r²SCAN+U gives Rb₄NaPu₃O₁₂ (C2/m) an EFG tensor eigenvalue Vzz for Na of -0.186 ×10²¹ V/m², an EFG asymmetry (Na) of 0.00, a magnitude of e²qQ/h at the Na site of 0.467 MHz and a highest nuclear quadrupole resonance frequency of sodium of 0.233 MHz.
r2SCAN predicts that Zr₂Mn₅AlB₂ (P4/mbm) has an EFG tensor eigenvalue Vzz for Zr of 3.22 ×10²¹ V/m², an EFG asymmetry (Zr) of 0.64, a magnitude of e²qQ/h at the Zr site of 13.7 MHz, a highest nuclear quadrupole resonance frequency of zirconium of 3.84 MHz, an EFG tensor eigenvalue Vzz for Al of 0.70 ×10²¹ V/m² and an EFG asymmetry (Al) of 0.00.
r²SCAN+rVV10 gives C12H12EuNaO12 (C2221) an EFG tensor eigenvalue Vzz for Na of -0.69 ×10²¹ V/m², an EFG asymmetry (Na) of 0.06, a magnitude of e²qQ/h at the Na site of 1.74 MHz and a highest nuclear quadrupole resonance frequency of sodium of 0.869 MHz.
r2SCAN predicts that HfZrTiNb (P4mm) has an EFG tensor eigenvalue Vzz for Hf of -3.10 ×10²¹ V/m², an EFG asymmetry (Hf) of 0.00, a magnitude of e²qQ/h at the Hf site of 253 MHz, a highest nuclear quadrupole resonance frequency of hafnium of 54.2 MHz, an EFG tensor eigenvalue Vzz for Zr of -5.16 ×10²¹ V/m² and an EFG asymmetry (Zr) of 0.00.
r²SCAN+rVV10 predicts that C₁₀H₁₂O₄S (P2₁) has an EFG tensor eigenvalue Vzz for S of -1.22 ×10²¹ V/m², an EFG asymmetry (S) of 0.65, a magnitude of e²qQ/h at the S site of 2.05 MHz and a highest nuclear quadrupole resonance frequency of sulfur of 1.09 MHz.
r²SCAN+rVV10 gives Ir2Te2BrCl (Pmm2) an EFG tensor eigenvalue Vzz for Br of -33.5 ×10²¹ V/m², an EFG asymmetry (Br) of 0.22, a magnitude of e²qQ/h at the Br site of 250 MHz, a highest nuclear quadrupole resonance frequency of bromine of 126 MHz, an EFG tensor eigenvalue Vzz for Cl of -15.0 ×10²¹ V/m² and an EFG asymmetry (Cl) of 0.53.
r²SCAN+rVV10 gives ZrTeS (R3m) an EFG tensor eigenvalue Vzz for S of 0.48 ×10²¹ V/m², an EFG asymmetry (S) of 0.00, a magnitude of e²qQ/h at the S site of 0.803 MHz and a highest nuclear quadrupole resonance frequency of sulfur of 0.402 MHz.
r²SCAN+U predicts that Li2Mn3RhO8 (C2/m) has an EFG tensor eigenvalue Vzz for Li of -0.064 ×10²¹ V/m², an EFG asymmetry (Li) of 0.10, a magnitude of e²qQ/h at the Li site of 0.062 MHz, a highest nuclear quadrupole resonance frequency of lithium of 0.031 MHz, an EFG tensor eigenvalue Vzz for Rh of 3.02 ×10²¹ V/m² and an EFG asymmetry (Rh) of 0.37.
r2SCAN predicts that Y₃As₂Se (Immm) has an EFG tensor eigenvalue Vzz for As of 0.88 ×10²¹ V/m², an EFG asymmetry (As) of 0.81, a magnitude of e²qQ/h at the As site of 6.62 MHz, a highest nuclear quadrupole resonance frequency of arsenic of 3.65 MHz, an EFG tensor eigenvalue Vzz for Se of -1.78 ×10²¹ V/m² and an EFG asymmetry (Se) of 0.54.
r2SCAN predicts that La₃Cu₂Sn₂ (Immm) has an EFG tensor eigenvalue Vzz for Cu of 7.29 ×10²¹ V/m², an EFG asymmetry (Cu) of 0.13, a magnitude of e²qQ/h at the Cu site of 38.8 MHz, a highest nuclear quadrupole resonance frequency of copper of 19.4 MHz, an EFG tensor eigenvalue Vzz for Sn of -4.85 ×10²¹ V/m² and an EFG asymmetry (Sn) of 0.47.
r2SCAN predicts that AgGeO(AsO₄) (C2/c) has an EFG tensor eigenvalue Vzz for As of 2.97 ×10²¹ V/m², an EFG asymmetry (As) of 0.41, a magnitude of e²qQ/h at the As site of 22.3 MHz and a highest nuclear quadrupole resonance frequency of arsenic of 11.5 MHz.
r2SCAN gives Pa₂CH₂ (P3̄m1) an EFG tensor eigenvalue Vzz for C of -0.15 ×10²¹ V/m², an EFG asymmetry (C) of 0.00 and an EFG tensor eigenvalue Vzz for H of 0.04 ×10²¹ V/m².
r²SCAN+U+rVV10 gives Sr2CuO2IBr (I4mm) an EFG tensor eigenvalue Vzz for Br of -0.83 ×10²¹ V/m², an EFG asymmetry (Br) of 0.00, a magnitude of e²qQ/h at the Br site of 6.21 MHz and a highest nuclear quadrupole resonance frequency of bromine of 3.10 MHz.
r2SCAN predicts that HgZn₂NpO₆ (P1̄) has an EFG tensor eigenvalue Vzz for Zn of 5.90 ×10²¹ V/m², an EFG asymmetry (Zn) of 0.64, a magnitude of e²qQ/h at the Zn site of 17.4 MHz and a highest nuclear quadrupole resonance frequency of zinc of 4.89 MHz.
r2SCAN predicts that V6CoIr5 (C2/m) has an EFG tensor eigenvalue Vzz for Co of -1.81 ×10²¹ V/m², an EFG asymmetry (Co) of 0.66, a magnitude of e²qQ/h at the Co site of 18.4 MHz and a highest nuclear quadrupole resonance frequency of cobalt of 3.76 MHz.
r2SCAN predicts that Ta₂Cu (I4/mcm) has an EFG tensor eigenvalue Vzz for Ta of -6.64 ×10²¹ V/m², an EFG asymmetry (Ta) of 0.25, a magnitude of e²qQ/h at the Ta site of 509 MHz, a highest nuclear quadrupole resonance frequency of tantalum of 108 MHz, an EFG tensor eigenvalue Vzz for Cu of 4.12 ×10²¹ V/m² and an EFG asymmetry (Cu) of 0.00.
r2SCAN predicts that TaNbVW (Pmmm) has an EFG tensor eigenvalue Vzz for Ta of 14.6 ×10²¹ V/m², an EFG asymmetry (Ta) of 0.84, a magnitude of e²qQ/h at the Ta site of 1117 MHz, a highest nuclear quadrupole resonance frequency of tantalum of 221 MHz, an EFG tensor eigenvalue Vzz for Nb of -6.51 ×10²¹ V/m² and an EFG asymmetry (Nb) of 0.46.
r2SCAN gives NaLiP₂O₆ (C2/c) an EFG tensor eigenvalue Vzz for Na of 1.19 ×10²¹ V/m², an EFG asymmetry (Na) of 0.79, a magnitude of e²qQ/h at the Na site of 3.00 MHz, a highest nuclear quadrupole resonance frequency of sodium of 1.64 MHz, an EFG tensor eigenvalue Vzz for Li of -0.195 ×10²¹ V/m² and an EFG asymmetry (Li) of 0.20.
r2SCAN predicts that Fe₂CoGaC (C2/m) has an EFG tensor eigenvalue Vzz for Fe of -9.84 ×10²¹ V/m², an EFG asymmetry (Fe) of 0.24, an EFG tensor eigenvalue Vzz for Co of -6.46 ×10²¹ V/m², an EFG asymmetry (Co) of 0.58, a magnitude of e²qQ/h at the Co site of 65.6 MHz and a highest nuclear quadrupole resonance frequency of cobalt of 13.6 MHz.
r²SCAN+rVV10 gives Cs3Rb4NaCl8 (R-3m) an EFG tensor eigenvalue Vzz for Cs of 4.18 ×10²¹ V/m², an EFG asymmetry (Cs) of 0.64, a magnitude of e²qQ/h at the Cs site of 0.347 MHz, a highest nuclear quadrupole resonance frequency of cesium of 0.071 MHz, an EFG tensor eigenvalue Vzz for Na of -0.134 ×10²¹ V/m² and an EFG asymmetry (Na) of 0.00.
r2SCAN predicts that Mo₂NiRh (Pmmn) has an EFG tensor eigenvalue Vzz for Mo of -5.53 ×10²¹ V/m², an EFG asymmetry (Mo) of 0.59, a magnitude of e²qQ/h at the Mo site of 2.94 MHz, a highest nuclear quadrupole resonance frequency of molybdenum of 0.833 MHz, an EFG tensor eigenvalue Vzz for Ni of 0.91 ×10²¹ V/m² and an EFG asymmetry (Ni) of 0.18.
r²SCAN+rVV10 gives PuNBr (P4/nmm) an EFG tensor eigenvalue Vzz for N of -0.90 ×10²¹ V/m², an EFG asymmetry (N) of 0.98, a magnitude of e²qQ/h at the N site of 0.445 MHz, a highest nuclear quadrupole resonance frequency of nitrogen of 0.443 MHz, an EFG tensor eigenvalue Vzz for Br of -4.32 ×10²¹ V/m² and an EFG asymmetry (Br) of 0.01.
r2SCAN gives Cs₂RbAlH₆ (Fm3̄m) an EFG tensor eigenvalue Vzz for Cs of 0.00 ×10²¹ V/m², an EFG tensor eigenvalue Vzz for Rb of 0.00 ×10²¹ V/m², an EFG tensor eigenvalue Vzz for Al of 0.00 ×10²¹ V/m², an EFG tensor eigenvalue Vzz for H of 0.61 ×10²¹ V/m², an EFG asymmetry (H) of 0.00 and a magnitude of e²qQ/h at the H site of 0.042 MHz.
r2SCAN predicts that BaCa₆O(AsO₄)₄ (R3̄m) has an EFG tensor eigenvalue Vzz for Ba of 18.1 ×10²¹ V/m², an EFG asymmetry (Ba) of 0.00, a magnitude of e²qQ/h at the Ba site of 103 MHz, a highest nuclear quadrupole resonance frequency of barium of 51.7 MHz, an EFG tensor eigenvalue Vzz for Ca of 2.91 ×10²¹ V/m² and an EFG asymmetry (Ca) of 0.24.
r2SCAN predicts that Mg₂Au₂Zn (Immm) has an EFG tensor eigenvalue Vzz for Mg of -0.67 ×10²¹ V/m², an EFG asymmetry (Mg) of 0.18, a magnitude of e²qQ/h at the Mg site of 3.21 MHz, a highest nuclear quadrupole resonance frequency of magnesium of 0.957 MHz, an EFG tensor eigenvalue Vzz for Zn of 9.32 ×10²¹ V/m² and an EFG asymmetry (Zn) of 0.41.
r2SCAN gives CsAcGeO₄ (P2₁/m) an EFG tensor eigenvalue Vzz for Ge of -4.72 ×10²¹ V/m², an EFG asymmetry (Ge) of 0.18, a magnitude of e²qQ/h at the Ge site of 22.3 MHz and a highest nuclear quadrupole resonance frequency of germanium of 3.72 MHz.
r2SCAN predicts that CaPdAuGe (P4/nmm) has an EFG tensor eigenvalue Vzz for Ca of -0.71 ×10²¹ V/m², an EFG asymmetry (Ca) of 0.00, a magnitude of e²qQ/h at the Ca site of 0.703 MHz, a highest nuclear quadrupole resonance frequency of calcium of 0.151 MHz, an EFG tensor eigenvalue Vzz for Pd of 1.13 ×10²¹ V/m² and an EFG asymmetry (Pd) of 0.00.
r²SCAN+rVV10 gives YInS₃ (Ama2) an EFG tensor eigenvalue Vzz for Y of -1.23 ×10²¹ V/m², an EFG asymmetry (Y) of 0.48, an EFG tensor eigenvalue Vzz for In of 10.4 ×10²¹ V/m², an EFG asymmetry (In) of 0.30, a magnitude of e²qQ/h at the In site of 195 MHz and a highest nuclear quadrupole resonance frequency of indium of 32.3 MHz.
r²SCAN+rVV10 gives Fr₃LaCl₆ (P4₂/m) an EFG tensor eigenvalue Vzz for La of -3.44 ×10²¹ V/m², an EFG asymmetry (La) of 0.24, a magnitude of e²qQ/h at the La site of 17.1 MHz and a highest nuclear quadrupole resonance frequency of lanthanum of 3.65 MHz.
r²SCAN+rVV10 gives La3AsNS (P21/m) an EFG tensor eigenvalue Vzz for As of 7.25 ×10²¹ V/m², an EFG asymmetry (As) of 0.00, a magnitude of e²qQ/h at the As site of 54.5 MHz, a highest nuclear quadrupole resonance frequency of arsenic of 27.2 MHz, an EFG tensor eigenvalue Vzz for N of -1.28 ×10²¹ V/m² and an EFG asymmetry (N) of 0.39.
r2SCAN gives Ti2VIn (P4/mmm) an EFG tensor eigenvalue Vzz for Ti of -0.92 ×10²¹ V/m², an EFG asymmetry (Ti) of 0.00, a magnitude of e²qQ/h at the Ti site of 5.52 MHz, a highest nuclear quadrupole resonance frequency of titanium of 1.18 MHz, an EFG tensor eigenvalue Vzz for V of 4.80 ×10²¹ V/m² and an EFG asymmetry (V) of 0.00.
r²SCAN+U predicts that TlMo₃O₈ (C2/m) has an EFG tensor eigenvalue Vzz for Tl of -8.93 ×10²¹ V/m² and an EFG asymmetry (Tl) of 0.04.